Calculated properties

Ga2Al7As9 (space group P63cm), S on As's site; the study of a defect in HSE06 (with r2SCAN+rVV10's lattice and size correction); S donor level below the conduction band minimum (HSE06): 0.21 eV; defect acceptor ionization energy E_A − E_V calculated with HSE06: 2.00 eV; depth of the deepest CTL from the closest band edge (HSE06 hybrid functional): 0.21 eV